Calculated properties

r²SCAN+rVV10 predicts that a substitutional Co impurity at the Zr site in c-Zr3N4 (1 in 12) (remark: doubtful: the moment doesn't fit the electron count, so bands are partly filled on this k-mesh) has a total magnetization of the cell of 1.326 μB and a highest spin magnetic moment among all atomic sites of 1.535 μB.

HSE predicts that a (110)-oriented surface of cubic EuHg (#221) (8.1 Å film) has a spin polarization ratio near the Fermi energy of -1.92 % and a highest spin magnetic moment among all atomic sites of 7.049 μB.

SCAN+rVV10 predicts that a 2D slab of HfZrS2Te2 has a work function of 5.1 eV.

SevenNet-l3i5 (machine-learned potential) gives monoclinic Ta6Nb (#12) a formation enthalpy of 0.0 eV/atom.

GGA-PBEsol predicts that a (110)-oriented surface of monoclinic Pd4AuSn (#12) (7.1 Å film) has a γ_surf of 1.7 J m-2.

GGA-PBEsol gives a neutral Ge vacancy in cubic TiRuFeGe (#216) (32-atom cell) (remark: doubtful: the moment doesn't fit the electron count, so bands are partly filled on this k-mesh) a total magnetization of the cell of 2.703 μB and a highest spin magnetic moment among all atomic sites of 0.538 μB.

GGA-PBEsol gives a neutral Al vacancy (6-fold site) in monoclinic Co2AgCu2Al5 (#8) (30-atom cell, from the pure elements) a defect formation enthalpy ΔHf of 2.7 eV.

PET-OMat-S (machine-learned potential) gives tetragonal Ta2VSi2 (#127) (remark: without LO-TO splitting) a top zone-centre optical mode of 488 cm^-1.

r²SCAN gives a neutral Cl vacancy in trigonal Na3MoCl6 (#163) (40-atom cell) an average nearest-neighbor outward relaxation at the defect site of -0.103 angstrom and a largest displacement of a host atom of 0.240 angstrom.

HISS predicts that a neutral Al vacancy (next to 4 Al, 6 Co and 4 Cu) in tetragonal Co3CuAl2 (#99) (24-atom cell) has a highest spin magnetic moment among all atomic sites of 1.828 μB.

r²SCAN+SOC gives tetragonal Ba2SrMg (#123) a cell volume per atom of 52 Å^3/atom.

r²SCAN predicts that a neutral N vacancy in Ti3AlN2 MAX phase (48-atom cell, from the pure elements) has a defect formation enthalpy ΔHf of 3.9 eV.